Task: estimate the B3LYP result for ordered InP₀.₅As₀.₅ (space group Pmc2₁).
Answer: calculated VBM–CBM gap 1.18 eV

Q: What does HISS give for a (001) slab of ordered Si₀.₅Ge₀.₅ (space group P4₁22) (6.9 Å thick hydrogen-passivated film)?
A: The calculated VBM–CBM gap is 2.81 eV.
When Si0.5Ge0.5 (alloy, amorphous) is measured, the optical gap is 1.43 eV (film, hydrogenated a-Si,Ge:H, about 50 at.% Ge, magnetron sputtered, Tauc plot).